DFT results

| crystal | space group | case | functional | remark | result |
|---|---|---|---|---|---|
| MnFePtCo | No. 44 | -1.2% uniaxial strain along [100] | SevenNet-l3i5 (machine-learned potential) | - | E$_{strained}$ − E$_{unstrained}$ -0.156 meV atom⁻¹; σ (uniaxial, tension positive) 0.332 GPa |
| Ti$_5$Zn$_2$Al | No. 139 | - | GGA-PBEsol | without LO-TO splitting | highest-frequency Γ mode without LO–TO splitting 324 cm-1 |
| KTiTe2 | R3m | - | PET-OMat-S (machine-learned potential) | - | elastic modulus C$_{44}$ 18.98 GPa; Hill-averaged Poisson ratio 0.264; longitudinal wave speed c$_L$ in a polycrystal 3.528 km/s; polycrystalline transverse sound velocity 1.999 km/s; Θ$_D$ (elastic) 211.7 K |
| Pd$_4$Ag$_2$Au | No. 71 | - | r²SCAN | - | density of electronic states g(E) within roughly 0.2 eV on either side of the Fermi level 0.734 states/eV per atom |
| Ti3Ni4 | R-3 | at 12 GPa | r²SCAN | - | density of electronic states g(E) within roughly 0.4 eV on either side of the Fermi level 0.747 states/eV per atom |
| NbMoB | No. 63 | - | GGA-PBEsol | - | density of electronic states g(E) within roughly 0.2 eV on either side of the Fermi level 0.409 states/eV per atom |
| CdSr2PtO5 | Immm | - | r²SCAN | doubtful | average distance from the Pt site to its 6 nearest neighbors 1.995 Å |
| NiTlTe | No. 12 | - | GGA-PBEsol | without LO-TO splitting | highest-frequency Γ mode without LO–TO splitting 252 cm-1 |